Compound  System  Method  Remark  Base-10 log of the elementary-step rate constant, in s⁻¹, from the adsorbed initial state at 400 °C
OH-terminated amorphous SiO2 (4.1 OH nm⁻²)  reaction (O)2GaMe* + H2O → (O)2Ga(OH)* + CH4 (co-reactant's ligand exchange; following O-H* + GaMe3 → O-GaMe2* + CH4 and then O-H* + O-GaMe2* → (O)2GaMe* + CH4; the grafted Ga is bonded to two O of the surface), 1.45 nm² supercell  transition-state theory on RPBE//r2SCAN+rVV10  r2SCAN+rVV10 missed its lab check on barriers; one patch of a glass that a learned potential made  1.2